With r²SCAN, we obtain for Ti2NbCo4Ge4 (Immm) a formation energy of -0.42 eV/atom. Calculations on Sc6Zn7 (R-3m) with r²SCAN yield a formation energy of -0.30 eV/atom. Calculations on IrPdGe2 (Pmn21) with HSE (remark: doubtful: it includes the strain energy of another functional's geometry) yield a formation energy of -0.55 eV/atom. Calculations on YNbSe4 (I41/a) with DFT-LDA yield a formation energy of -0.97 eV/atom.